Calculated properties

With r2SCAN meta-GGA, we obtain for the As vacancy at the As core of the sessile vacancy-type Frank partial in gallium arsenide (GaAs) in F$\bar{4}$3m (partial with b = 1/3⟨111⟩ bounding a (111) stacking fault, ξ ∥ ⟨110⟩, lowest-energy core of those found, 1 defect per 16.0 Å of line length) a separation between the most favourable binding site and the centre of the dislocation core in charge state +1 of 1.4 Å and a percentage excess in Voronoi volume, in the pristine core, at its preferred site in charge state +1 of 0.8 %.